First-principles data

[r²SCAN+U] MnIrAsO6 (P-31c): Fermi-level DOS projected onto Mn 3d orbitals (per eV per Mn atom) = 0.076, Fermi-level DOS projected onto Ir 5d orbitals (per eV per Ir atom) = 0.73, Fermi-level DOS projected onto As 4s orbitals (per eV per As atom) = 0.017, Fermi-level DOS projected onto As 4p orbitals (per eV per As atom) = 0.015, Fermi-level DOS projected onto O 2p orbitals (per eV per O atom) = 0.11
[r²SCAN+rVV10] lanthanum platinum selenide (La2PtSe) (No. 194): Fermi-level DOS projected onto La 5d orbitals (per eV per La atom) = 0.38, Fermi-level DOS projected onto La 4f orbitals (per eV per La atom) = 0.038, Fermi-level DOS projected onto Pt 5d orbitals (per eV per Pt atom) = 0.035, Fermi-level DOS projected onto Se 4p orbitals (per eV per Se atom) = 0.031
[r²SCAN] Ir5Ga intermetallic (No. 65): Fermi-level DOS projected onto Ir 5d orbitals (per eV per Ir atom) = 0.93, Fermi-level DOS projected onto Ga 4s orbitals (per eV per Ga atom) = 0.024, Fermi-level DOS projected onto Ga 4p orbitals (per eV per Ga atom) = 0.094
[r²SCAN] La2Ni3Al9 intermetallic (No. 15): Fermi-level DOS projected onto La 5d orbitals (per eV per La atom) = 0.89, Fermi-level DOS projected onto La 4f orbitals (per eV per La atom) = 0.076, Fermi-level DOS projected onto Ni 3d orbitals (per eV per Ni atom) = 0.49, Fermi-level DOS projected onto Al 3p orbitals (per eV per Al atom) = 0.18
[r²SCAN] strontium nickel palladium germanide (Sr2NiPd3Ge4) (No. 115): Fermi-level DOS projected onto Sr 4d orbitals (per eV per Sr atom) = 0.41, Fermi-level DOS projected onto Ni 3d orbitals (per eV per Ni atom) = 0.73, Fermi-level DOS projected onto Pd 4d orbitals (per eV per Pd atom) = 0.27, Fermi-level DOS projected onto Ge 4s orbitals (per eV per Ge atom) = 0.049, Fermi-level DOS projected onto Ge 4p orbitals (per eV per Ge atom) = 0.51
[r²SCAN+rVV10] Ba8PtN2 (C2/c): Fermi-level DOS projected onto Ba 5d orbitals (per eV per Ba atom) = 0.46, Fermi-level DOS projected onto Pt 5d orbitals (per eV per Pt atom) = 0.036, Fermi-level DOS projected onto N 2p orbitals (per eV per N atom) = 0.11
[r²SCAN] CrIr3 (Pm-3m): Fermi-level DOS projected onto Cr 3d orbitals (per eV per Cr atom) = 0.67, Fermi-level DOS projected onto Ir 5d orbitals (per eV per Ir atom) = 0.64
[r²SCAN] Ba2PdAg3 intermetallic (No. 69): Fermi-level DOS projected onto Ba 5d orbitals (per eV per Ba atom) = 0.51, Fermi-level DOS projected onto Pd 4d orbitals (per eV per Pd atom) = 0.16, Fermi-level DOS projected onto Ag 4d orbitals (per eV per Ag atom) = 0.032
[r²SCAN] barium palladium tin germanide (Ba2Pd4SnGe3) (No. 115): Fermi-level DOS projected onto Ba 5d orbitals (per eV per Ba atom) = 0.52, Fermi-level DOS projected onto Pd 4d orbitals (per eV per Pd atom) = 0.30, Fermi-level DOS projected onto Sn 5s orbitals (per eV per Sn atom) = 0.048, Fermi-level DOS projected onto Sn 5p orbitals (per eV per Sn atom) = 0.53, Fermi-level DOS projected onto Ge 4s orbitals (per eV per Ge atom) = 0.046, Fermi-level DOS projected onto Ge 4p orbitals (per eV per Ge atom) = 0.70
[r²SCAN] yttrium scandium platinum phosphide (Y2ScPt7P3) (No. 119): Fermi-level DOS projected onto Y 4d orbitals (per eV per Y atom) = 0.42, Fermi-level DOS projected onto Sc 3d orbitals (per eV per Sc atom) = 0.17, Fermi-level DOS projected onto Pt 5d orbitals (per eV per Pt atom) = 0.31, Fermi-level DOS projected onto P 3p orbitals (per eV per P atom) = 0.25
[r²SCAN] HfNi5Pt6 intermetallic (No. 65): Fermi-level DOS projected onto Hf 5d orbitals (per eV per Hf atom) = 0.22, Fermi-level DOS projected onto Ni 3d orbitals (per eV per Ni atom) = 1.24, Fermi-level DOS projected onto Pt 5d orbitals (per eV per Pt atom) = 0.48
[r²SCAN] Ba2Pd4Zn3Sn intermetallic (No. 115): Fermi-level DOS projected onto Ba 5d orbitals (per eV per Ba atom) = 0.61, Fermi-level DOS projected onto Pd 4d orbitals (per eV per Pd atom) = 0.25, Fermi-level DOS projected onto Zn 3d orbitals (per eV per Zn atom) = 0.007, Fermi-level DOS projected onto Sn 5s orbitals (per eV per Sn atom) = 0.043, Fermi-level DOS projected onto Sn 5p orbitals (per eV per Sn atom) = 1.00